r2SCAN+D3(BJ) predicts that beta-TeI has a computed smallest direct gap of 1.191 eV. When TeI (α, P-1) is measured, the optical gap is 1.0 eV (powder, diffuse reflectance).

rVV10 gives P substituting for O (site 1 of 2) in RuC4O4 (space group Ibam) (1 in 16) a computed widest gap near the Fermi level of 1.752 eV and a computed gap between filled and empty levels of 0.000 eV.

r2SCAN predicts that the (100) face of tetragonal Cd1 O4 Zn3 (space group I4̄2m) (7.0 Å film) has an ionization potential of 6.5 eV.

r2SCAN+D3(BJ) gives a neutral Mo-on-V antisite in Ta2V3Mo (space group R-3m) (24-atom cell) a density of states within about 0.4 eV of the Fermi level of 0.530 states/eV per atom.

r2SCAN predicts that AgAlSTe (space group Cc) has a hole mass (harmonic mean over directions) of 0.419 m_e, a shear modulus (Hill average) of 19.13 GPa, a Young's modulus (Hill average) of 51.52 GPa, a Poisson's ratio (Hill average) of 0.347, a longitudinal speed of sound in a polycrystal of 4.130 km/s and a transverse speed of sound in a polycrystal of 1.999 km/s.

rev-vdW-DF2 predicts that Ru substituting for Rh in RhTe6I3 (space group R-3c) (1 in 4) has a substitution energy of 1.1 eV.

r2SCAN predicts that tantalum incorporated on the titanium sublattice (site 2 of 3) in monoclinic Li2 O13 Ti6 (space group C2/m) (1 in 12) has a net spin moment of the cell of 1 μB and a largest spin moment on one atom of 0.209 μB.

r2SCAN predicts that triclinic Ge1 Mg3 Si1 Y2 (space group P1̄) has a density of 3.731 g/cm³, a mean distance to the nearest neighbour of 2.741 Å, a lattice constant a of 5.692 Å, a lattice constant b of 8.223 Å, a lattice constant c of 8.225 Å and a mean distance from Si to its nearest neighbour of 2.477 Å.

r2SCAN predicts that the neutral indium self-interstitial in tetragonal In1 La5 Te4 (space group I4/m) (30-atom cell) has a largest shift of a host atom of 0.364 Å.

PET-OMAD-S (machine-learned potential) predicts that the (100) face of orthorhombic Cu2 Ti1 (space group Cmcm) (15.7 Å film) has a surface energy of 2.2 J/m².

PET-MAD-S 1.6 (machine-learned potential) predicts that tetragonal Al1 Cu2 Ga1 Pd2 Zr2 (space group P4̄m2) has a formation energy of -0.6 eV per atom.

HISS gives tetragonal Ge2 Ni1 Pt1 Ti2 (space group P4̄m2) a computed band gap of 0.6 eV.

PBEsol gives the (112̄0) face of rhombohedral Au2 In1 Sn1 (space group R3m) (4.0 Å film) (remark: doubtful) a density of states within about 0.2 eV of the Fermi level of 0.442 states/eV per atom.

r2SCAN gives a neutral yttrium vacancy in trigonal Ga1 Ge1 Y1 (space group P3m1) (24-atom cell, from the pure elements) a formation energy of 3.1 eV.

HSE06 predicts that NaCl-type NpN (remark: doubtful: the cells may be in different spin or electronic states, so their differences needn't come from the stated change) has a density of states within about 0.2 eV of the Fermi level of 0.383 states/eV per atom, a spin polarisation near the Fermi level of 29.35 % and a largest spin moment on one atom of 2.875 μB. In the lab, it shows an ordered moment of 1.4 μB (for Np).

BEEF-vdW predicts that tantalum incorporated on the tungsten sublattice in monoclinic Cu1 O4 W1 (space group P2₁/c) (1 in 4) (remark: not the ground state; doubtful: the moment doesn't fit the electron count, so bands are partly filled on this k-mesh) has a computed gap between filled and empty levels of 0.000 eV.

HSE06 predicts that magnesium incorporated on the sodium sublattice (12-fold site) in triclinic Ge3 Na2 P3 (space group P1̄) (1 in 8) has a computed widest gap near the Fermi level of 1.261 eV and a computed gap between filled and empty levels of 0.000 eV.

EAM (force field) gives the (110) face of tetragonal Pd1 Ta5 (space group P4/mmm) (9.3 Å film) a surface energy of 1.9 J/m².

r2SCAN gives the (110) face of monoclinic Fe2 Ni1 Se4 (space group C2/m) (9.9 Å film) (remark: doubtful) a mean distance to the nearest neighbour of 2.397 Å, a distance between the film's outermost nuclei of 9.255 Å and a shortest distance between two atoms of 2.341 Å.

r2SCAN+SOC gives the (110) surface of CdSn3Te4 (space group P4/mmm) (15.5 Å film) a work function of 4.3 eV.

optB88-vdW gives the (100) face of tetragonal Ag1 Sr8 (space group I4/mmm) (13.7 Å film) a computed band gap of 0.0 eV.

PBEsol predicts that the (101) face of tetragonal O2 Te1 U2 (space group I4/mmm) (3.7 Å film) has a largest spin moment on one atom of 1.980 μB.

HISS predicts that the (10-10) surface of Y2ZrZn3 (space group P-3m1) (12.6 Å film) has a density of states within about 0.2 eV of the Fermi level of 0.634 states/eV per atom.

PBEsol gives As substituting for Te (next to 1 Pt and 2 V) in a sheet of PtV2Te6 (1 in 18) a work function of 4.8 eV.